When CoPd in R-3m (-1.5% strain applied along the [0001] axis) is calculated with MACE-MPA-0 (machine-learned potential), the strain energy is 2.982 meV atom⁻¹ and the σ_uniaxial (tensile > 0) is -4.746 GPa.
We ran PET-MAD-S 1.6 (machine-learned potential) on GaIn5N6 in P3m1 (+1% [0001] uniaxial strain, lateral dimensions fixed) and found that its strain energy is 1.169 meV atom⁻¹ and its σ_uniaxial (tensile > 0) is 2.498 GPa.
When CN3Ti4 in R-3m (under biaxial strain of +1.5% in the (0001) plane) is calculated with CHGNet 0.3.0 (machine-learned potential), the strain energy is 4.250 meV atom⁻¹ and the average in-plane stress (tensile positive) is 4.683 GPa.
When InNi2O6Sb in R3 (under biaxial strain of +3% in the (0001) plane) is calculated with SevenNet-l3i5 (machine-learned potential), the strain energy is 17.80 meV atom⁻¹ and the average in-plane stress (tensile positive) is 8.164 GPa.
When ordered Ga0.5Al0.5N in P4/mmm (under biaxial strain of +0.8% in the (001) plane) is calculated with LDA, the strain energy is 1.540 meV atom⁻¹ and the average in-plane stress (tensile positive) is 3.490 GPa.
When GeSiO4 in Cmmm (-0.5% biaxial strain in the (100) plane) is calculated with PBE, the strain energy is 1.033 meV atom⁻¹ and the average in-plane stress (tensile positive) is -3.265 GPa.
When Sc4CdPb in P-6m2 (+1% uniaxial strain along [1-100]) is calculated with PET-MAD-S 1.6 (machine-learned potential), the strain energy is 0.530 meV atom⁻¹ and the σ_uniaxial (tensile > 0) is 0.778 GPa.
When Al2InN4Sc in Pm (+2.4% strain applied along the [010] axis) is calculated with PBE, the strain energy is 4.595 meV atom⁻¹ and the σ_uniaxial (tensile > 0) is 4.782 GPa.
We ran CHGNet 0.3.0 (machine-learned potential) on K4P2Zn in R-3m (under biaxial strain of +1% in the (0001) plane) and found that its strain energy is 0.565 meV atom⁻¹ and its average in-plane stress (tensile positive) is 0.267 GPa.
We ran GFN1-xTB (tight binding) on ordered WSe1.75Te0.25 in Pm (under biaxial strain of +0.8% in the (001) plane) and found that its strain energy is 1.420 meV atom⁻¹ and its average in-plane stress (tensile positive) is 1.480 GPa.
When ordered Hf0.25Zr0.75O2 in Pmm2 (+2% strain applied along the [010] axis) is calculated with PET-MAD-S 1.6 (machine-learned potential), the strain energy is 3.349 meV atom⁻¹ and the σ_uniaxial (tensile > 0) is 4.830 GPa.
When cubic BP (under biaxial strain of +2.25% in the (001) plane) is calculated with GFN1-xTB (tight binding), the strain energy is 12.32 meV atom⁻¹ and the average in-plane stress (tensile positive) is 7.098 GPa.
When a freestanding sheet of Se2W (+0.5% in-plane biaxial strain) is calculated with Stillinger-Weber (force field), the strain energy is 0.747 meV atom⁻¹ and the mean in-plane 2D stress (positive = tensile) is 0.761 N/m.
We ran PET-OMat-S (machine-learned potential) on NiAs-type ScTe (under biaxial strain of +1% in the (0001) plane) and found that its strain energy is 1.014 meV atom⁻¹ and its average in-plane stress (tensile positive) is 0.638 GPa.
We ran PBEsol on wurtzite SZn (+1.6% strain applied along the [11-20] axis) and found that its strain energy is 1.316 meV atom⁻¹ and its σ_uniaxial (tensile > 0) is 1.459 GPa.
When FeAlF5 in Immm (+1.5% uniaxial strain along [010]) is calculated with PET-OMat-S (machine-learned potential), the strain energy is 1.029 meV atom⁻¹ and the σ_uniaxial (tensile > 0) is 1.791 GPa.